First-principles data

zeta-Ta4C3 (#166) | r²SCAN | magnetic moment 0.00 μB per atom
tetragonal Ti2Zr2CdMgCa2O12 (#77) | r²SCAN | magnetic moment 0.00 μB per atom
monoclinic TiZrCu2Tl2Te6 (#12) | r²SCAN (remark: the magnetic order is undecided) | magnetic moment 0.00 μB per atom
orthorhombic Ni4Co2Fe3Mn3 (#25) | r²SCAN | magnetic moment 2.32 μB per atom